Simulation summary

According to TM, a sheet of ordered GaTe0.5S0.5 [#164] (N = 2 layers) has a CBM effective mass of 0.19 m₀. According to GGA-PBEsol, La2TaNbO8 [P2] has a calculated max. energy gap near EF of 3.479 eV and a calculated occupied-unoccupied gap of 3.479 eV. According to PET-OMat-S (machine-learned potential), a neutral B interstitial in Au5Cu3Sn8 [P-3m1] (48-atom cell, from the pure elements) has a formation enthalpy of 2.59 eV. According to HSE12+SOC, Ta3Nb4Mo [#229] has a calculated energy band gap of 0.00 eV. According to HSE, Pd_Ag in Ca3Ag2Al7 [#166] (site fraction 1/8) has a ΔE_sub of -1.61 eV. According to LDA, the SrPt2As2(010) surface [#14] (6.7 Å thick film) has a calculated energy band gap of 0.00 eV. Experimentally, bulk SrPt2As2 (CaBe2Ge2 type, P4/nmm) has a band gap of 0 eV (a metal, no gap). According to HSE, a neutral Zr vacancy in Zr6NO [P-31c] (32-atom cell) has a density of states N(E) averaged over approximately EF ± 0.4 eV of 0.505 states/eV per atom. At the r²SCAN level, v_O^{0} (site 2 of 8) in Cd3Ga2GeO8 [#8] (28-atom simulation cell, with respect to the elemental phases) shows a formation enthalpy of 3.30 eV. According to BEEF-vdW, the Pd8AuSn6(0001) surface [#148] (10.9 Å thick film) (remark: doubtful) has a density of states N(E) averaged over approximately EF ± 0.2 eV of 0.422 states/eV per atom. At the r²SCAN level, the (100) surface of Zr5MnSb2 [I4/mcm] (11.0 Å film) (remark: doubtful: it includes the strain energy of another functional's geometry) shows a surface energy σ of 1.30 J m-2. According to r²SCAN+D3(BJ), v_As^{0} (site 4 of 4) in As2OS2 [#1] (periodic cell with 30 atoms) has an average outward relaxation of the first-neighbor shell around the defect of -0.312 Å and a maximum host-atom displacement Δr_max of 0.836 Å. At the GGA-PBEsol level, Sc3Se2S [#71] shows a density of states N(E) averaged over approximately EF ± 0.2 eV of 0.521 states/eV per atom, a shear modulus (VRH average) of 48.83 GPa, an isotropic Young's modulus in the Voigt–Reuss–Hill (VRH) scheme of 125.0 GPa, a Poisson's ratio (Voigt–Reuss–Hill average) of 0.279, a polycrystalline longitudinal sound velocity of 5.776 km/s and a S-wave velocity of the polycrystalline material of 3.196 km/s. According to r²SCAN, Ga2MnWO8 [Cmmm] has a calculated max. energy gap near EF of 0.986 eV and a calculated occupied-unoccupied gap of 0.986 eV. According to SCAN+rVV10, the (001) surface of InGa2AlS6 [C2/c] (9.3 Å film) has a calculated energy band gap of 1.98 eV. At the r²SCAN level, Ag_Pd in MnFe5PtPd [#38] (site fraction 1/4) shows a ΔE_sub of 1.36 eV. At the SG4 level, a (001) film of Au4Ag3In2 (about 8 Å thick (on the ordered crystal's own axes), with Cu for the outermost Ag) shows a density of states N(E) averaged over approximately EF ± 0.2 eV of 0.311 states/eV per atom.